## uncovered (111) face of iridium, surface Ir atom (bonded to 9 Ir, and to Ni of the adsorbate; level with the adsorbate-free surface's top heavy atom) beside the adsorbed product of the step Ni(CO)4 → Ni(CO)3* + CO*, θ = 0.98 nm⁻²
r2SCAN ΔSCF on r2SCAN+rVV10 geometries results
remark: its lab check passed, but had no case like this; the product may have lower forms
BE(Ir 4f7/2) relative to the Fermi edge with single-line experimental calibration: 60.37 eV
Ir 4f7/2 relative binding energy (substrate line set to zero): -0.44 eV
initial-state part of BE(Ir 4f7/2) − BE(substrate Ir 4f7/2): -0.44 eV
Ir 4f7/2 final-state shift vs. the substrate line: 0.00 eV

## α-quartz silicon(IV) oxide, gallium–lithium complex (Ga_{Si}–Li_{i}), charge -1, spin 1/2, about C1 symmetry, nucleus: O with 1 Si at 1.57 Å and 1 Ga at 1.88 Å, 1.88 Å from the atom with the most spin
r2SCAN on HSE06 geometries results
remark: this charge is never the stable one
spin-up minus spin-down electron count in the atom's Voronoi cell: 0.128 electrons

## gaseous Ni(MeCp)2, name: bis(methylcyclopentadienyl)nickel
binary-encounter-Bethe (BEB) theory on G0W0 levels//ωB97X-D3(BJ) results
remark: not checked against measurements
total ionization cross section at an incident electron energy of 50 eV: 31.9 Å²
total ionization cross section at an incident electron energy of 70 eV: 33.8 Å²
total ionization cross section at an incident electron energy of 100 eV: 33.2 Å²
total ionization cross section at an incident electron energy of 200 eV: 27.0 Å²
total ionization cross section at an incident electron energy of 500 eV: 16.3 Å²
total ionization cross section at an incident electron energy of 1000 eV: 10.1 Å²

## N2O(ads) → NO(ads) + N(ads) on Ru(0001) with 1.3 nm⁻² of preadsorbed 1,5-cyclooctadiene, 1.59 nm² cell, cod: 1,5-cyclooctadiene
harmonic transition-state theory on RPBE//rev-vdW-DF2 results
log10(k_f/s⁻¹) at 200 °C: 11.8
log10(k_f/s⁻¹) at 300 °C: 12.0
log10(k_f/s⁻¹) at 400 °C: 12.2
lg(k_rev/s⁻¹) at 300 °C, site-normalised, unit coverages: -7.9
log10 of the reactive sticking coefficient at 300 °C, neglecting site blocking by the layer: -3.1

## amorphous oxide of In and Zn in the atomic ratio 1:2, O atom (neighbours Zn at 1.91 Å (which has 4 O), Zn at 1.92 Å (4 O), Zn at 1.92 Å (4 O), Zn at 2.10 Å (4 O); 2.66 Å from the defect) at an O vacancy with one H 2.9 Å away (charge -1; as H on metal; the missing O was bonded to 4 Zn; the metals nearest to the vacant site are Zn at 1.5 Å, Zn at 1.6 Å, Zn at 1.8 Å, Zn at 2.3 Å and Zn at 3.2 Å)
LAK on r2SCAN geometries results
remark: such values missed their lab check; a learned potential made the glass; it may ionize in a larger cell; metals trap two of the electrons, and in HSE06 such forms are almost never as stable as charge +1; the sign means little, as η is near 1
C_Q (e²qQ/h) of ¹⁷O: 1.91 MHz
asymmetry parameter η of the electric field gradient tensor: 0.91

## elementary step *SiBrI3 → *SiI3 + *Br on tetragonal-phase MoSi2(110) with mixed Mo/Si termination
harmonic transition-state theory on rev-vdW-DF2 results
remark: this method missed its lab check on barriers; the barrier may be too low, as DFT didn't follow the whole path
log10(k_f/s⁻¹) at 200 °C: 8.6
log10(k_f/s⁻¹) at 300 °C: 9.3
log10(k_f/s⁻¹) at 400 °C: 9.7
lg(k_rev/s⁻¹) at 300 °C, site-normalised, unit coverages: 3.0
log10 γ at 300 °C, γ = reaction probability per gas-surface collision: 0.0

## reaction Al(N(CH3)2)(Cp)* → Al(Cp)* + N(CH3)2* on Al-terminated Ni2Al3(10-11)
harmonic transition-state theory on r2SCAN+rVV10//rev-vdW-DF2 results
remark: the same calculation in rev-vdW-DF2 missed its lab check on barriers
log10(k_f/s⁻¹) at 200 °C: 4.6
log10(k_f/s⁻¹) at 300 °C: 6.4
log10(k_f/s⁻¹) at 400 °C: 7.6
lg(k_rev/s⁻¹) at 300 °C, site-normalised, unit coverages: 5.5

## Ni_Al substitution at the CSL Σ7 (321)[-111] symmetric tilt boundary in RuAl (CsCl structure), solute on the Al site 2.8 Å away from the interface plane, boundary area of 1.00 nm² per solute atom
r2SCAN results
remark: not checked against measurements
segregation energy relative to a substitutional site in bulk RuAl (negative = favorable segregation): -0.03 eV

## amorphous oxide of In and Zn in the atomic ratio 1:1, O atom (bonded to 4 In at 2.09 to 2.29 Å), sample 5, generated by quenching, no defect introduced
HSE06 on r2SCAN geometries results
remark: such values missed their lab check; a learned potential made the glass; the sign means little, as η is near 1
C_Q (e²qQ/h) of ¹⁷O: -2.89 MHz

## F-modified Al(111) (7.3 F nm⁻² added to the bare surface), recoil ejection of AlF from the surface, 9.413 eV center-of-mass recoil of AlF along the outward normal, with its Al atom 1.58 Å below the highest atom and 3 Al-F bonds to the substrate, cell area 0.83 nm², T = 0 K, one trajectory
r2SCAN molecular dynamics results
sum of the sphere-projected local magnetic moments on the AlF at 129.48 fs: 0.00 μ_B

## amorphous oxide of In and Ga in the atomic ratio 3:1, O atom (bonded to 3 In and 1 Ga; 2.57 Å from the defect) at an O vacancy holding two H (charge +2; as one H on metal and a hydroxyl; the missing O was bonded to 2 In and 2 Ga; nearest metals Ga at 1.8 Å, In at 2.4 Å, Ga at 2.4 Å, In at 2.4 Å and Ga at 3.4 Å)
LAK on r2SCAN geometries results
remark: such values missed their lab check; a learned potential made the glass
C_Q (e²qQ/h) of ¹⁷O: -3.95 MHz

## N on O's site with added H near the interface of amorphous SiO2 on amorphous InGaZnO4, 6.3 Å into the amorphous InGaZnO4 from interface 2
TASK results
remark: one site in one model; a metastable level in HSE06; the passivant doesn't stay bonded at the defect; includes a wider rearrangement of the stack; an unsure charge correction; the same calculation in HSE06 missed its lab check
(+6/+5) charge transition level above the VBM of amorphous InGaZnO4: 1.26 eV
(+3/+2) charge transition level above the VBM of amorphous InGaZnO4: 1.05 eV